DFT results

Compound & Space group & Case & Method & Remark & Energy ħω_pl of the lowest plasma resonance (highest-conductivity or mean polarisation) [eV] \\
\hline
MgPtBi & F$\bar{4}$3m, #216 & - & r2SCAN+rVV10, for the best-conducting or the mean polarisation & - & 14.08 \\
MgTi$_5$N$_6$ & C2/m, #12 & - & r2SCAN, for the best-conducting or the mean polarisation & above a zero of ε1 at 2.31 eV that is too damped to count & 12.01 \\
BaMg$_2$PbSn & P4/nmm, #129 & wavelength: 633, thickness: 10 & r2SCAN+rVV10, for the best-conducting or the mean polarisation & above a zero of ε1 at 1.41 eV that is too damped to count & 11.06 \\
PtTl2Bi2 & P4bm & - & r2SCAN+rVV10, for the best-conducting or the mean polarisation & - & 11.23 \\